Simulation summary

[HSE06 hybrid DFT] O on N's site with added H near the interface of Al2O3 on GaN(0001), 4.1 Å into the GaN from interface 1, the Ga face, (0001), of GaN against Al2O3 (remark: one site in one model; this method missed its lab check): isotropic Ga-69 hyperfine coupling of the atom with the most spin (charge state +1) = 986.7 MHz